Computed values

TaB [Cmcm] by RPBE + Boltzmann transport (remark: the same calculation in r2SCAN missed its lab check) => a-axis phonon-limited resistivity at 295 K 12.4 μΩ·cm, electron-phonon resistivity at 295 K along [010] 8.67 μΩ·cm, ρph along the c axis at 295 K 8.28 μΩ·cm, direction-averaged phonon-limited resistivity at 295 K 9.47 μΩ·cm
Cu3Au-type PtCu3 by r²SCAN + Boltzmann transport (remark: this method missed its lab check) => phonon-limited electrical resistivity at 295 K 3.14 μΩ·cm, phonon-limited electrical resistivity at 373 K 4.01 μΩ·cm, phonon-limited electrical resistivity at 673 K 7.25 μΩ·cm
Cu3Au-type TaIr3 by r²SCAN + Boltzmann transport with electron-phonon scattering (remark: this method missed its lab check) => phonon-limited electrical resistivity at 295 K 7.73 μΩ·cm, electron mean free path λ at 295 K, from the ρλ product and the phonon-limited resistivity 17.8 nm
L12 TiIr3 [Pm-3m] by PBEsol + Boltzmann transport with electron-phonon scattering (remark: the same calculation in r2SCAN missed its lab check) => phonon-limited electrical resistivity at 295 K 11.3 μΩ·cm, electron mean free path λ at 295 K, from the ρλ product and the phonon-limited resistivity 6.74 nm
W2NiB2 [Immm], axes a < b < c by r²SCAN + Boltzmann transport with electron-phonon scattering (remark: this method missed its lab check) => a-axis phonon-limited resistivity at 295 K 23.2 μΩ·cm, electron-phonon resistivity at 295 K along [010] 22.5 μΩ·cm, ρph along the c axis at 295 K 25.5 μΩ·cm, electron-phonon resistivity ρe-ph at 295 K (inverse of the orientationally averaged conductivity) 23.7 μΩ·cm, electron mean free path λ at 295 K, from the ρλ product and the phonon-limited resistivity 7.39 nm
YNi4Si [Cmmm], with the a axis shorter than b by PBEsol + Boltzmann transport (remark: the same calculation in r2SCAN missed its lab check) => a-axis phonon-limited resistivity at 295 K 18.5 μΩ·cm, electron-phonon resistivity at 295 K along [010] 11.6 μΩ·cm, ρph along the c axis at 295 K 14.6 μΩ·cm, direction-averaged phonon-limited resistivity at 295 K 14.4 μΩ·cm
W2CoB2 [Immm], axes a < b < c by r²SCAN + Boltzmann transport with electron-phonon scattering (remark: this method missed its lab check) => a-axis phonon-limited resistivity at 295 K 17.9 μΩ·cm, electron-phonon resistivity at 295 K along [010] 13.5 μΩ·cm, ρph along the c axis at 295 K 24.9 μΩ·cm, electron-phonon resistivity ρe-ph at 295 K (inverse of the orientationally averaged conductivity) 17.7 μΩ·cm, electron mean free path λ at 295 K, from the ρλ product and the phonon-limited resistivity 5.95 nm
A7 P by RPBE + Boltzmann transport with electron-phonon scattering (remark: without dispersion, so weakly bound layers or chains may lie too far apart) => a-axis phonon-limited resistivity at 295 K 52.2 μΩ·cm, ρph along the c axis at 295 K 48.1 μΩ·cm, electron-phonon resistivity ρe-ph at 295 K (inverse of the orientationally averaged conductivity) 50.8 μΩ·cm, electron mean free path λ at 295 K, from the ρλ product and the phonon-limited resistivity 7.58 nm
fluorite-type PtAl2 [Fm-3m] by RPBE + Boltzmann transport (remark: the same calculation in r2SCAN missed its lab check) => phonon-limited electrical resistivity at 295 K 7.21 μΩ·cm, phonon-limited electrical resistivity at 373 K 9.35 μΩ·cm, phonon-limited electrical resistivity at 673 K 17.4 μΩ·cm
L10 TiGa by PBEsol + Boltzmann transport with electron-phonon scattering (remark: the same calculation in r2SCAN missed its lab check) => a-axis phonon-limited resistivity at 295 K 12.3 μΩ·cm, ρph along the c axis at 295 K 27.6 μΩ·cm, electron-phonon resistivity ρe-ph at 295 K (inverse of the orientationally averaged conductivity) 15.1 μΩ·cm, electron mean free path λ at 295 K, from the ρλ product and the phonon-limited resistivity 6.07 nm
InTaS2 [P-6m2] by r²SCAN + Boltzmann transport with electron-phonon scattering (remark: this method missed its lab check) => a-axis phonon-limited resistivity at 295 K 39.6 μΩ·cm, ρph along the c axis at 295 K 54.2 μΩ·cm, electron-phonon resistivity ρe-ph at 295 K (inverse of the orientationally averaged conductivity) 43.5 μΩ·cm, electron mean free path λ at 295 K, from the ρλ product and the phonon-limited resistivity 5.30 nm
Ag [Fm-3m] by RPBE + Boltzmann transport with electron-phonon scattering => phonon-limited electrical resistivity at 295 K 2.15 μΩ·cm, electron mean free path λ at 295 K, from the ρλ product and the phonon-limited resistivity 41.4 nm